Computed values

With r2SCAN with half a core hole, we obtain for an O atom (neighbours Zn at 2.06 Å (which has 4 O), In at 2.11 Å (5 O), In at 2.15 Å (5 O), In at 2.24 Å (6 O); 2.32 Å from the defect) at an O vacancy (charge +2; the missing O was bonded to 2 In, 1 Ga and 1 Zn; nearest metals In at 2.3 Å, In at 2.3 Å, Zn at 2.5 Å, Ga at 2.9 Å and Ga at 3.2 Å) in amorphous-phase InGaZnO4 (spectral broadening 1 eV, measured ZnO peak used as the energy calibration standard) (remark: such values missed their lab check; a learned potential made the glass) an onset of the O K-edge absorption (where the cross-section reaches 0.25 Mb) of 531.68 eV, a centroid of the O K-edge absorption (over 528 to 548 eV) of 538.25 eV, a peak energy of the O K-edge absorption (1st of 3 peaks) of 534.5 eV, a peak energy of the O K-edge absorption (2nd of 3 peaks) of 537.7 eV and a peak energy of the O K-edge absorption (3rd of 3 peaks) of 539.3 eV.